r²SCAN run on InGaZnO₄ (amorphous, quench rate = 3 K/ps), In atom (bonded to 5 O; 3.30 Å from the defect) at interstitial H (charge +1; as a hydroxyl; nearest metals Ga at 2.5 Å, Zn at 2.7 Å, Zn at 2.7 Å, In at 2.8 Å and Zn at 2.8 Å) (remark: not checked against measurements; a learned potential made the glass; without the cell's charged background, about 0.2 eV higher per unit of positive charge; with the core hole its sign may differ) finished: In 1s XPS binding energy shift (initial-state approximation) referenced to the mean of all In sites in the defect-free film = 0.02 eV, initial-state indium 1s core-electron binding energy minus that of the same atom without the defect = -0.03 eV